Task: estimate the HSE06 result for the (11-20) facet of Zn2Hg2S3Te in P3m1 (4.0 Å film) (remark: doubtful: it includes the strain energy of another functional's geometry).
Answer: E_surf 0.07 J m-2

Q: What does PBEsol give for AuTa4SiC2 in P-6m2?
A: The C33 is 339.4 GPa, the C44 is 131.7 GPa, the Poisson's ratio (Voigt–Reuss–Hill average) is 0.326, the longitudinal acoustic velocity (polycrystalline average) is 4.996 km/s, the shear sound speed (polycrystalline) is 2.538 km/s and the Debye temperature from elastic wave velocities is 351.1 K.

Q: What does LDA give for neutral interstitial magnesium in Zn4YMg in P6/mmm (36-atom cell, from the pure elements) (remark: doubtful: it includes the strain energy of another functional's geometry)?
A: The ΔEf is 0.56 eV.

Task: estimate the r2SCAN result for the (110) facet of Pd3Ca2 in Cmce (4.7 Å film).
Answer: average nearest-neighbor distance 2.717 Å, slab thickness between the outermost nuclei 3.599 Å and closest atom–atom distance 2.584 Å

Q: What does PBEsol give for the (010) facet of HfScGe4 in Amm2 (7.6 Å film)?
A: The density of states within about 0.2 eV of the Fermi energy is 0.618 states/eV per atom.

Q: What does SG4 give for a neutral Pt interstitial in La3PtSi3 in P-1 (28-atom cell, from the pure elements) (remark: doubtful: it includes the strain energy of another functional's geometry)?
A: The ΔEf is 0.02 eV.

Task: estimate the r2SCAN result for La3Mg2C in P2/m (remark: doubtful: the average over energy may be far from the value at the Fermi level itself, and can even change the other way).
Answer: density of states within about 0.4 eV of the Fermi energy 0.826 states/eV per atom

Q: What does r2SCAN+D3(BJ) give for Rb2CuAuCl6 in I4/mmm?
A: The atomic volume is 25.8 Å³ per atom.

Task: estimate the LDA result for SnHfS4 in C2/c.
Answer: electron effective mass 0.59 mₑ

Q: What does vdW-DF3-opt2 give for Co2HfSi2 in I4/mmm?
A: The density of states within about 0.4 eV of the Fermi energy is 0.545 states/eV per atom.

Q: What does N12 give for a zirconium-for-magnesium substitution in AlB2-type magnesium diboride in P6/mmm (6.25% Zr)?
A: The density of states within about 0.4 eV of the Fermi energy is 0.207 states/eV per atom.

Q: What does r2SCAN give for MnSrF6 in R-3m (remark: doubtful)?
A: The electron effective mass is 2.24 mₑ.

Q: What does PBEsol give for IrV2C in R3m (remark: without LO-TO splitting)?
A: The highest-frequency Γ mode without LO–TO splitting is 753 cm^-1.

Task: estimate the SOGGA result for a palladium-for-ruthenium substitution in RuVNb4 in P4/mmm (1 in 4).
Answer: density of states within about 0.4 eV of the Fermi energy 0.958 states/eV per atom

Task: estimate the r2SCAN result for a selenium-for-bromine substitution (4-fold site) in CsPbBr3 (cesium lead tribromide) in Cmcm (1 in 18) (remark: doubtful).
Answer: substitution energy 2.50 eV

Q: What does PBEsol give for the (110) facet of GaTi3C in C2/m (8.9 Å film)?
A: The E_surf is 2.58 J m-2.